## Ge3≡Ge• dangling bond near the HfO₂/Ge(001) interface, 0.6 Å into the Ge from interface 1, the upper (001) face of Ge against HfO2, total charge 0, reaction: Ge-H → bare Ge + H in a nearby bond
RPBE results
remark: one path at one site in one model; a route with other bond changes is lower; not checked against measurements
forward activation energy: 1.49 eV
barrier height for the reverse reaction: 0.57 eV

## the aqueous cleavage of the Ge-O bond of Ge(OH)3-OSiH3 (a cluster model of SiGe's oxide) by F⁻, 4 further explicit waters, etchant at 1 mol/L, associative path
LC-ωPBE-D3(BJ)/SMD//B3LYP-D4 results
remark: this method missed its lab check
Gibbs free energy of the reactant complex relative to the separated reactants at 25 °C: 12.2 kJ/mol
ΔG of TS1 for Ge-F bond formation at 25 °C with respect to the separate reactants: 31.5 kJ/mol
ΔG(separated reactants → intermediate adduct) at 25 °C: 6.7 kJ/mol
ΔG‡(TS2) with respect to the separated reactants for Ge–O bond scission at 25 °C: 61.6 kJ/mol
Gibbs energy ΔG of the post-reactive complex relative to the reactants at infinite separation (25 °C): 15.8 kJ/mol